Computed values

beta-Ga2O3, Li–Zn complex (Li_i–Zn_Ga), charge +1, spin 1/2, on the Ga site with 4 O at a mean 1.84 Å, about C1 symmetry, nucleus: Ga with 4 O at 1.82 to 1.88 Å, 3.12 Å from the atom with the most spin; HSE06 (remark: the isotropic part lacks core polarization); isotropic hyperfine parameter a(⁶⁹Ga): -33.4 MHz; ⁶⁹Ga anisotropic hyperfine parameter b (A∥ = a + 2b): 0.69 MHz
GaN, F–In complex (F_i–In_Ga), charge 0, spin 1/2, about C1 symmetry, nucleus: Ga with 4 N at 1.91 to 1.94 Å, 1.91 Å from the atom with the most spin; r²SCAN on HSE06 geometries (remark: this charge is never the stable one; the isotropic part lacks core polarization; in a test radical the isotropic part was over 25% off the all-electron value); isotropic hyperfine parameter a(⁶⁹Ga): -102 MHz; ⁶⁹Ga anisotropic hyperfine parameter b (A∥ = a + 2b): 4.26 MHz
GaAs, vacancy–Zn complex (VAs–ZnGa), charge +1, spin 1/2, about Cs symmetry, nucleus: Ga with 3 As at 2.40 to 2.41 Å, 4.24 Å from the atom with the most spin, mean of 2 alike; HSE06 (remark: this charge is never the stable one; the isotropic part lacks core polarization); isotropic hyperfine parameter a(⁶⁹Ga): 20.6 MHz; ⁶⁹Ga anisotropic hyperfine parameter b (A∥ = a + 2b): 14.1 MHz
GaP, substitutional Os impurity at the Ga site (OsGa), charge 0, spin 1/2, about C3v symmetry, nucleus: Ga with 4 P at 2.36 Å, 7.78 Å from the atom with the most spin, mean of 3 alike; r²SCAN on HSE06 geometries (remark: the isotropic part lacks core polarization; in a test radical the isotropic part was over 25% off the all-electron value); isotropic hyperfine parameter a(⁶⁹Ga): 23.5 MHz; ⁶⁹Ga anisotropic hyperfine parameter b (A∥ = a + 2b): 1.10 MHz
monoclinic ZrO2 (space group #14), Ga–C complex (GaZr–CO), charge 0, spin 1/2, on the O site with 3 Zr at a mean 2.09 Å, about C1 symmetry, nucleus: Ga with 3 O at 1.86 to 1.99 Å and 1 C at 1.92 Å, part of the defect, 1.92 Å from the atom with the most spin; PBEsol on HSE06 geometries (remark: this charge is never the stable one; the isotropic part lacks core polarization); isotropic hyperfine parameter a(⁶⁹Ga): -130 MHz; ⁶⁹Ga anisotropic hyperfine parameter b (A∥ = a + 2b): 5.51 MHz